Calculated properties

Q: What does Stillinger-Weber (force field) give for CdHgSeTe (R3m)?
A: The shear modulus (Hill average) is 19.51 GPa, the Young's modulus (Hill average) is 51.37 GPa, the Poisson's ratio (Hill average) is 0.317, the longitudinal speed of sound in a polycrystal is 3.226 km/s, the transverse speed of sound in a polycrystal is 1.672 km/s and the elastic Debye temperature is 177.5 K.

Q: What does r2SCAN give for TaN (tantalum nitride) (I4$_{1}$md, No. 109)?
A: The shear modulus (Hill average) is 270.5 GPa, the Young's modulus (Hill average) is 648.5 GPa, the elastic constant C11 is 782.1 GPa, the elastic constant C12 is 165.9 GPa, the elastic constant C13 is 156.8 GPa and the elastic constant C33 is 708.7 GPa.
Experiment gives TaN (hcp) a Young's modulus of 575.6 GPa.

Task: estimate the SevenNet-0 (machine-learned potential) result for TaNb$_{2}$VO$_{8}$ (tantalum niobium vanadium oxide) (C222, No. 21) (remark: doubtful: it relaxed to a cell whose proportions differ from the given one's by over 8%).
Answer: shear modulus (Hill average) 22.47 GPa, Young's modulus (Hill average) 63.77 GPa, highest zone-centre vibration of the computed cell 655.5 cm⁻¹, Poisson's ratio (Hill average) 0.419, longitudinal speed of sound in a polycrystal 5.351 km/s and transverse speed of sound in a polycrystal 1.998 km/s

Q: What does LDA give for SnZnSe$_{2}$ (tin zinc selenide) (R3m, No. 160)?
A: The shear modulus (Hill average) is 17.25 GPa, the Young's modulus (Hill average) is 43.90 GPa, the elastic constant C11 is 78.69 GPa, the elastic constant C12 is 26.95 GPa and the elastic constant C13 is 14.45 GPa.

Q: What does PET-OMat-S (machine-learned potential) give for ordered Bi$_{2}$Te$_{0.5}$Se$_{0.5}$ (P$\bar{3}$m1, No. 164)?
A: The shear modulus (Hill average) is 11.53 GPa, the Young's modulus (Hill average) is 31.52 GPa, the elastic constant C11 is 58.76 GPa, the elastic constant C12 is 29.67 GPa, the elastic constant C13 is 31.30 GPa and the elastic constant C33 is 54.99 GPa.

Q: What does PET-OMat-S (machine-learned potential) give for Mn$_{2}$V$_{2}$O$_{7}$ (manganese vanadium oxide) (C2/m, No. 12)?
A: The shear modulus (Hill average) is 29.45 GPa, the Young's modulus (Hill average) is 80.20 GPa, the Poisson's ratio (Hill average) is 0.362, the longitudinal speed of sound in a polycrystal is 6.089 km/s, the transverse speed of sound in a polycrystal is 2.834 km/s and the elastic Debye temperature is 400.7 K.

Q: What does PET-MAD-S 1.6 (machine-learned potential) give for B4PN3 (P-43m)?
A: The shear modulus (Hill average) is 258.5 GPa, the Young's modulus (Hill average) is 588.6 GPa, the highest zone-centre vibration of the computed cell is 1161 cm⁻¹ and the energy of mixing from BN and BP in the F-43m structure is 541.3 meV/atom.

Q: What does MACE-MPA-0 (machine-learned potential) give for KInGa2 (Fm-3m)?
A: The shear modulus (Hill average) is 5.43 GPa, the Young's modulus (Hill average) is 15.19 GPa, the elastic constant C11 is 38.73 GPa, the elastic constant C12 is 17.76 GPa, the elastic constant C44 is 3.38 GPa and the highest zone-centre vibration of the computed cell is 166.2 cm⁻¹.

Task: estimate the PET-MAD-S 1.6 (machine-learned potential) result for V3Si4As2 (C222).
Answer: shear modulus (Hill average) 116.6 GPa and Young's modulus (Hill average) 280.3 GPa

Q: What does PET-MAD-S 1.6+D3(BJ) (machine-learned potential) give for Cs$_{2}$TiBrCl$_{5}$ (I4mm, No. 107)?
A: The shear modulus (Hill average) is 7.74 GPa, the Young's modulus (Hill average) is 19.80 GPa, the elastic constant C11 is 26.66 GPa, the elastic constant C12 is 5.99 GPa, the elastic constant C13 is 11.87 GPa and the elastic constant C33 is 21.24 GPa.

Q: What does MACE-MPA-0 (machine-learned potential) give for PtPd$_{3}$Ge$_{2}$Si$_{2}$ (Pm, No. 6)?
A: The shear modulus (Hill average) is 49.97 GPa, the Young's modulus (Hill average) is 133.0 GPa and the Poisson's ratio (Hill average) is 0.331.

Task: estimate the MACE-MPA-0 (machine-learned potential) result for InAl$_{2}$Ga$_{3}$N$_{6}$ (indium aluminum gallium nitride) (Cm, No. 8).
Answer: shear modulus (Hill average) 97.37 GPa, Young's modulus (Hill average) 243.5 GPa, highest zone-centre vibration of the computed cell 740.2 cm⁻¹, energy of mixing from InGa5N6 and InAl5N6 in the Cm structure -5.008 meV/atom, Poisson's ratio (Hill average) 0.250 and Vickers hardness (empirical estimate) 14.70 GPa

Task: estimate the PBEsol result for GaAl$_{4}$P$_{2}$Sb$_{3}$ (R3m, No. 160).
Answer: shear modulus (Hill average) 34.09 GPa, Young's modulus (Hill average) 86.64 GPa, elastic constant C11 113.5 GPa, elastic constant C12 39.15 GPa and elastic constant C13 33.94 GPa

Task: estimate the PET-OMat-S (machine-learned potential) result for Ta3Nb3PN5 (C2).
Answer: shear modulus (Hill average) 167.9 GPa, Young's modulus (Hill average) 421.1 GPa, highest zone-centre vibration of the computed cell 554.5 cm⁻¹, energy of mixing from TaNbP2 and TaNbN2 in the C2 structure 167.7 meV/atom, Poisson's ratio (Hill average) 0.254 and longitudinal speed of sound in a polycrystal 6.889 km/s

Task: estimate the PBEsol result for BiSbTe (P3m1, No. 156) (remark: doubtful).
Answer: shear modulus (Hill average) 24.76 GPa, Young's modulus (Hill average) 62.10 GPa, elastic constant C11 83.76 GPa, elastic constant C12 23.21 GPa, elastic constant C13 29.93 GPa and elastic constant C33 52.12 GPa

Q: What does SevenNet-l3i5 (machine-learned potential) give for AlGaI6O18 (P3)?
A: The shear modulus (Hill average) is 16.08 GPa, the Young's modulus (Hill average) is 40.31 GPa, the highest zone-centre vibration of the computed cell is 799.0 cm⁻¹, the energy of mixing from AlI3O9 and GaI3O9 in the P63 structure is 0.074 meV/atom, the Poisson's ratio (Hill average) is 0.253 and the longitudinal speed of sound in a polycrystal is 3.171 km/s.

Q: What does PET-OMat-S (machine-learned potential) give for NiPt3As8 (R-3)?
A: The shear modulus (Hill average) is 69.39 GPa, the Young's modulus (Hill average) is 176.9 GPa, the highest zone-centre vibration of the computed cell is 283.2 cm⁻¹, the energy of mixing from PtAs2 and NiAs2 in the Pa-3 structure is 12.44 meV/atom, the Poisson's ratio (Hill average) is 0.275 and the longitudinal speed of sound in a polycrystal is 4.837 km/s.

Q: What does PET-OMat-S (machine-learned potential) give for MnFeGe$_{2}$ (manganese iron germanide) (P2$_{1}$, No. 4)?
A: The shear modulus (Hill average) is 75.27 GPa and the Young's modulus (Hill average) is 186.8 GPa.

Q: What does PET-OMat-S (machine-learned potential) give for LaSn$_{2}$Pb intermetallic (P4/mmm, No. 123)?
A: The shear modulus (Hill average) is 20.56 GPa, the Young's modulus (Hill average) is 54.31 GPa, the highest zone-centre vibration of the computed cell is 124.7 cm⁻¹, the energy of mixing from LaPb3 and LaSn3 in the Pm-3m structure is 8.394 meV/atom, the Poisson's ratio (Hill average) is 0.321 and the longitudinal speed of sound in a polycrystal is 3.049 km/s.

Q: What does SevenNet-l3i5 (machine-learned potential) give for TaWO$_{4}$ (tantalum tungsten oxide) (P$\bar{4}$2$_{1}$m, No. 113) (remark: doubtful: it relaxed to a cell whose proportions differ from the given one's by over 8%)?
A: The shear modulus (Hill average) is 71.76 GPa, the Young's modulus (Hill average) is 193.4 GPa, the elastic constant C11 is 268.8 GPa, the elastic constant C12 is 201.6 GPa, the elastic constant C13 is 158.0 GPa and the elastic constant C33 is 331.6 GPa.

Task: estimate the SevenNet-l3i5 (machine-learned potential) result for Zn2CdMn3Te6 (P312) (remark: not the ground state).
Answer: shear modulus (Hill average) 10.12 GPa, Young's modulus (Hill average) 28.26 GPa, elastic constant C11 64.84 GPa, elastic constant C12 42.32 GPa, elastic constant C13 34.62 GPa and elastic constant C33 60.60 GPa

Task: estimate the PET-MAD-S 1.6 (machine-learned potential) result for Mg$_{3}$Cd$_{3}$Zn$_{6}$Se$_{8}$S$_{4}$ (Cm, No. 8).
Answer: shear modulus (Hill average) 21.66 GPa, Young's modulus (Hill average) 57.65 GPa, highest zone-centre vibration of the computed cell 354.5 cm⁻¹, energy of mixing from MgCdZn2S4 and MgCdZn2Se4 in the P3m1 structure 2.776 meV/atom, Poisson's ratio (Hill average) 0.331 and longitudinal speed of sound in a polycrystal 4.353 km/s

Task: estimate the PET-OMAD-S (machine-learned potential) result for CsSnICl$_{2}$ (P4/mmm, No. 123).
Answer: shear modulus (Hill average) 8.80 GPa, Young's modulus (Hill average) 23.30 GPa, highest zone-centre vibration of the computed cell 87.94 cm⁻¹, Poisson's ratio (Hill average) 0.324, longitudinal speed of sound in a polycrystal 2.909 km/s and transverse speed of sound in a polycrystal 1.485 km/s

Q: What does PBEsol give for Si3Ge (P-4m2)?
A: The shear modulus (Hill average) is 59.46 GPa, the Young's modulus (Hill average) is 145.5 GPa, the elastic constant C11 is 175.1 GPa, the elastic constant C12 is 31.21 GPa, the elastic constant C13 is 57.66 GPa and the elastic constant C33 is 146.5 GPa.